A (11-20)-oriented surface of KLiS (space group P63/mmc) (8.3 Å film) was studied in r2SCAN+D3(BJ)-ATM, where its electron affinity equals 1.38 eV.
A neutral missing Al atom (site 2 of 3) in WAl3 (space group Pmm2) (32-atom cell, W-rich) was studied in HSE (remark: doubtful: it includes the strain energy of another functional's geometry), where its formation energy equals 1.98 eV.
Within HSE, a (100) film of BeZn2Te3 (about 8 Å thick ({110} on the underlying cubic axes), with Se for the outermost Te) is found to have a calculated band gap of 2.67 eV.
Within GGA-PBEsol, a two-dimensional crystal of Hf3Zr2Se10 is found to have an ionization potential of 5.48 eV.
Within GGA-PBEsol, Ga on the Tl site in YbPdTl (space group P31m) (1 in 9) is found to have a substitution energy of -0.49 eV.
Within HSE, Hf on the Sc site in ScPt2Zn3 (space group P6/mmm) (1 in 6) is found to have a density of states within about 0.4 eV of the Fermi level of 0.398 states/eV per atom.
Within PET-OMat-S (machine-learned potential), VMo2C2 (space group R-3m) is found to have a bulk modulus of 262 GPa.
Within HSE, a (101)-oriented surface of Fe4Rh5Cu (space group P4/mmm) (11.7 Å film) is found to have a density of states within about 0.2 eV of the Fermi level of 0.190 states/eV per atom, a spin polarisation near the Fermi level of -5.04 % and a largest spin moment on one atom of 3.709 μB.
A (010)-oriented surface of K2N2Cl (space group C2/m) (8.4 Å film) was studied in GGA-PBEsol, where its density of states within about 0.2 eV of the Fermi level equals 0.629 states/eV per atom.
The (100) surface of InAl4PSb4 (space group I-4) (14.4 Å film) was studied in r²SCAN, where its ionization potential equals 5.14 eV.
Within r²SCAN, a two-dimensional crystal of Cu2ZrS3 is found to have an electron affinity of 4.60 eV.
BaFeRhAs2 (space group I-4m2) was studied in GGA-PBEsol, where its bulk modulus equals 86 GPa.
The (010) surface of Mg2HgSe3 (space group Cc) (19.1 Å film) was studied in LDA (remark: doubtful: it includes the strain energy of another functional's geometry), where its surface energy equals 0.43 J/m2.
Within r²SCAN, Ca2MnO4 (space group Pbam) is found to have a volume of 11.7 Å³/atom.
Within mBEEF, Gd on the Hf site in hafnium disilicide (HfSi2) (space group C2/c) (1 in 10) is found to have a density of states within about 0.4 eV of the Fermi level of 0.206 states/eV per atom, a spin polarisation near the Fermi level of -2.18 %, a net spin moment of the cell of 7.041 μB and a largest spin moment on one atom of 6.903 μB.
A two-dimensional crystal of Hf2ZrSnS8 (space group C2/m) (2 layers) was studied in HSE06+D3(BJ), where its calculated smallest direct gap equals 2.100 eV and its hole mass (harmonic mean over directions) equals 0.376 m_e.
A neutral missing Pd atom (next to 2 Ga, 2 Ge and 7 Pd) in Pd8Ga2Ge (space group Immm) (33-atom cell) was studied in HSE12s, where its density of states within about 0.4 eV of the Fermi level equals 0.271 states/eV per atom.
Within r2SCAN-L, Ta2Ru3 (space group I4/mmm) is found to have a density of states within about 0.4 eV of the Fermi level of 0.673 states/eV per atom.
Within HSE, HfFe2Ge (space group Fm-3m) is found to have a calculated widest gap near the Fermi level of 1.721 eV and a calculated gap between filled and empty levels of 1.721 eV.
Within HSE12s+SOC, a (11-20)-oriented surface of CaAl2Si2-type BaMg2As2 (11.2 Å film) is found to have an ionization potential of 4.29 eV.
Within HSEsol, K substituting for Ba (site 1 of 2) in Ba3LaTe4 (space group Cmmm) (1 in 12) is found to have a density of states within about 0.4 eV of the Fermi level of 0.252 states/eV per atom.
K2IrCl2Br4 (space group C2/m) was studied in GGA-PBEsol (remark: without LO-TO splitting), where its highest zone-center phonon equals 321 cm-1.
Within HSE, SrLa2ZrO6 (space group R3) is found to have a lattice constant a of 6.010 Å and a lattice constant c of 15.32 Å.
TiNbRh6In4 (space group I4/mmm) was studied in HSE12s, where its density of states within about 0.4 eV of the Fermi level equals 0.377 states/eV per atom and its energy of mixing from TiRh3In2 and NbRh3In2 in the P4/mmm structure equals 9.017 meV/atom.